Computed values

- InAl7N8 (Cm), Cr on In's site, an ordered alloy: r2SCAN with HSE06 band edges (remark: less sure for a partly filled d or f shell; a charge may not be stable; an unsure finite-size correction; the host's gap may be too narrow; this method missed its lab check) (2+/3+) charge transition level above the VBM 0.16 eV, (2+/3+) charge transition level below the CBM 4.37 eV